Simulation summary

Compound & Theory & Volume [Å³ per atom] \\
\hline
pyrochlore V$_{2}$Lu$_{2}$O$_{7}$ & r²SCAN & 11 \\